Simulation summary

Crystal  Space group  Theory  Result
SrCaO₄  C2/m  r²SCAN  shortest O–O bond length 1.48 Å; first-neighbor distance r(Ca–O) 2.34 Å; first-neighbor distance r(Sr–O) 2.50 Å
Sr4(CN2)N2  Pnma  r²SCAN  first-neighbor distance r(C–N) 1.23 Å; first-neighbor distance r(Sr–N) 2.48 Å
Ga4TeSe3  P63mc  r2SCAN+rVV10  shortest Ga–Ga bond length 2.42 Å; first-neighbor distance r(Ga–Se) 2.48 Å; first-neighbor distance r(Ga–Te) 2.60 Å
MnCsCl₃  R3̄m  r2SCAN+U+rVV10  first-neighbor distance r(Mn–Cl) 2.51 Å; first-neighbor distance r(Cs–Cl) 3.62 Å
NaHF₂  R3̄m  r²SCAN  first-neighbor distance r(H–F) 1.14 Å; first-neighbor distance r(Na–F) 2.29 Å
chalcopyrite SnBeAs₂  -  r²SCAN  first-neighbor distance r(Be–As) 2.28 Å; first-neighbor distance r(Sn–As) 2.62 Å
GdCr3(BO3)4  R32  r2SCAN+U  first-neighbor distance r(B–O) 1.37 Å; first-neighbor distance r(Cr–O) 1.96 Å; first-neighbor distance r(Gd–O) 2.36 Å
(H3O)CdCl3  Pnma  r2SCAN+rVV10  first-neighbor distance r(O–H) 1.00 Å; first-neighbor distance r(H–Cl) 1.93 Å; first-neighbor distance r(Cd–Cl) 2.55 Å
TiFeSbO₆  P4₂nm  r2SCAN+U  first-neighbor distance r(Ti–O) 1.94 Å; first-neighbor distance r(Sb–O) 1.98 Å; first-neighbor distance r(Fe–O) 2.02 Å
monazite-type SrSeO₄  -  r²SCAN  first-neighbor distance r(Se–O) 1.64 Å; first-neighbor distance r(Sr–O) 2.57 Å
Ba3Ir2O9  R-3c  r²SCAN  first-neighbor distance r(Ir–O) 1.86 Å; first-neighbor distance r(Ba–O) 2.87 Å
double perovskite IrSm₂LiO₆  -  r²SCAN  first-neighbor distance r(Ir–O) 1.93 Å; first-neighbor distance r(Li–O) 2.03 Å; first-neighbor distance r(Sm–O) 2.31 Å
Cu₂Sr₅O₈  I4/mmm  r²SCAN  first-neighbor distance r(Cu–O) 1.87 Å; first-neighbor distance r(Sr–O) 2.53 Å
antarcticite (CaCl₂·6H₂O)  -  r2SCAN+rVV10  first-neighbor distance r(O–H) 0.97 Å; first-neighbor distance r(H–Cl) 2.21 Å; first-neighbor distance r(Ca–O) 2.44 Å
CeBaO₃  Imma  r²SCAN  first-neighbor distance r(Ce–O) 2.25 Å; first-neighbor distance r(Ba–O) 2.68 Å
CuNd₂KS₄  Cmcm  r²SCAN  first-neighbor distance r(Cu–S) 2.34 Å; first-neighbor distance r(Nd–S) 2.78 Å; first-neighbor distance r(K–S) 3.19 Å